DFT results

PBE gives ordered In0.4Ga0.6Sb (space group R3m) (+2% biaxial strain in the (0001) plane, other dimensions held) an avg. NN distance r_NN of 2.756 angstrom, a minimum first-shell distance around Ga of 2.710 angstrom and a first-shell Ga bond distance (max.) of 2.789 angstrom. PBEsol predicts that Ta3Ge (space group Pm-3n) (on the lattice of Ta3Sn) has an avg. NN distance r_NN of 2.708 angstrom and an avg. NN distance at the Ge site (12 neighbors) of 2.941 angstrom.